Simulation summary

1. a-SiO2 slab with 4.1 surface OH per nm², reaction O-[C2H6ClSi]* + HfCl4 → O-HfCl3* + [C2H6ClSi]Cl at a full inhibitor layer of dichlorodimethylsilane (bound by SiMe2Cl2 + H* → SiC2H6Cl* + HCl; 2.8 per nm²), less one molecule per cell,, 1.45 nm² periodic slab, gas held at 10 Pa: transition-state theory on HSE06-D3(BJ)//r2SCAN+rVV10 (remark: not checked against measurements; one patch of a glass that a learned potential made; the slab has a lower form; with estimated vibrations) decadic logarithm of the rate coefficient in s⁻¹ for reaction out of the adsorbed state at 250 °C -9.2
2. amorphous Si3N4 with surface densities of 4.3 NH2 and 4.3 NH per nm², reaction hexyne → C6H10* (in which the surface's Si-N bond parts; hexyne = 3-hexyne), 1.16 nm² periodic slab, gas held at 10 Pa: transition-state theory on optB88-vdW//r2SCAN+rVV10 (remark: r2SCAN+rVV10 missed its lab check on sticking probabilities; its edge-sharing tetrahedra may be unusually reactive; one patch of a glass that a learned potential made; the adsorbed and transition states count from slightly different forms of the surface; the reference surface relaxed to a lower form; the slab has a lower form; the surface rearranged as it relaxed; with estimated vibrations) decadic logarithm of the rate coefficient in s⁻¹ for reaction out of the adsorbed state at 250 °C -6.7